DFT results

1. As5Se8 in F-43m: r2SCAN+rVV10 E$_{form}$ -0.04 eV per atom
2. Sc$_2$In$_4$O$_9$ in P-3c1, no. 165: PBEsol atomic volume 12.4 Å³/atom
3. RbCaH3 in Pm-3m: r2SCAN magnetic moment per atom 0.00 μB per atom
4. beta-Si3N4 in P63/m: the study of doping limits (r2SCAN, against HSE06's band edges) depth of the n-type pinning level below the bottom of the conduction band 0.48 eV, p-type pinning energy relative to the VBM -0.98 eV
5. FePd$_8$ in I4/mmm, no. 139, $\mathrm{V_{Fe}}^{0}$, Fe-rich: r2SCAN formation energy 2.17 eV
6. Sc$_6$SbSe$_3$ in P2$_1$/m, no. 11: r2SCAN atomic volume 22.4 Å³/atom
7. ScSbSe$_3$ in P2$_1$/m, no. 11: HSE06 calculated band-gap energy 1.14 eV
8. Ba$_5$SnIr$_4$O$_{18}$ in P1, no. 1: HSE06 calculated band-gap energy 0.86 eV
9. Ca$_2$Pd$_3$Cu in R-3m, no. 166: r2SCAN atomic volume 18.2 Å³/atom
10. (102) NaAlTe$_2$ surface in I-42d, no. 122: r2SCAN (remark: perhaps lowered by a distortion) surface energy per unit area 0.35 J/m^2
11. (10-11) Sr$_{24}$Hf$_5$SiO$_{36}$ surface in P-3, no. 147: r2SCAN surface energy per unit area 1.00 J/m^2
12. Ga$_{15}$OsSe$_{40}$ in P1, no. 1: HSE06 calculated band-gap energy 1.40 eV
13. (010) Cs$_8$In$_2$O$_7$ surface in P2$_1$/c, no. 14: r2SCAN surface energy per unit area 0.22 J/m^2
14. (130) Y$_3$Pd$_2$Ag$_3$ surface in Cmcm, no. 63: r2SCAN+rVV10 surface energy per unit area 1.36 J/m^2
15. CuC$_3$N$_7$H$_2$ in P2$_1$/c, no. 14: HSE06 calculated minimum vertical gap between the valence and conduction bands 3.64 eV
16. CdZn2Te3 in Cc: DD-RSH-CAM with spin-orbit coupling calculated band-gap energy 2.08 eV
17. Ag$_{32}$O in Pm-3m, no. 221, no spin: r2SCAN calculated band-gap energy 0.00 eV
18. (10-14) Sc$_2$GeS surface in R-3m, no. 166: r2SCAN+rVV10 surface energy per unit area 0.92 J/m^2
19. Nd$_2$CoRuSi$_2$ in P-4m2, no. 115: r2SCAN E$_{form}$ -0.74 eV per atom
20. BaNd$_2$O$_4$ in Pnma, no. 62: r2SCAN static dielectric constant 23.1
21. perovskite KTaO$_3$: HSE06 (on a learned potential's structures, which DFT didn't relax again where its forces were small, with any size correction from that potential's own relaxations, and in HSE06's lattice) (remark: here with no correction for the supercell's size) HSE06 hybrid-functional 3D percolation barrier for oxygen vacancy hopping 0.85 eV
22. γ1-Cu$_9$Al$_4$: r2SCAN density ρ 7.04 g/cm3, energy above the convex hull of competing phases -14 meV/atom, atomization energy per atom 4.03 eV per atom, density of states at the Fermi level 0.22 per eV per atom; vs expt.: density = 6.85 g/cm³ (γ)
23. LaNi$_4$As$_2$ in P4$_2$/mnm, no. 136: r2SCAN atomic volume 14.8 Å³/atom
24. Na4La3Sn4 in Immm, no spin: r2SCAN atomic volume 29.3 Å³/atom